[B3LYP-D4/C-PCM] transition state in the aqueous cleavage of the Hf-O bond of Hf(OH)3-OHf(OH)3 (a cluster model of HfO2) by OH⁻, 4 further explicit waters, etchant at 1 mol/L, hydrolysis; at this point: Hf-O breaks: Hf–O(leaving group) distance = 3.124 Å, magnitude of the imaginary frequency ν‡ = 102 1/cm
[ωB97X-D3(BJ)] the reactant complex of the gas-phase reaction Hf(CH3O)3Cp + Si(OH)2(OSiH3)2 → Hf(OSi(OH)(OSiH3)2)(CH3O)2Cp + CH3OH, singlet; second reactant: a molecular model of a geminal silanol; surface modeled: silica: length of the Hf–O bond that is cleaved in the reaction = 2.00 Å, MBO of the Hf–O bond that breaks in the reaction = 0.85, length of the H–O bond that is cleaved in the reaction = 0.98 Å, MBO of the H–O bond that breaks in the reaction = 0.86, Hf–O distance (bond formed in the reaction) = 3.54 Å, Hf-O MBO (bond formed on reaction) = 0.06
[ωB97X-D3(BJ)] gaseous HfOF⁺, singlet, cation of: fluorooxohafnium: R_Hf–O = 1.703 Å, R_Hf–F = 1.867 Å, F–Hf–O valence angle = 107 deg
[B3LYP-D4/C-PCM] third intermediate in the aqueous cleavage of the Hf-O bond of Hf(OH)3-OHf(OH)3 (a cluster model of HfO2) by HF2⁻, 2 further explicit waters, etchant at 1 mol/L, a path on which the metal first binds the new group; at this point: with the bond whole and a new group other than water on the metal: Hf–O(leaving group) distance = 2.224 Å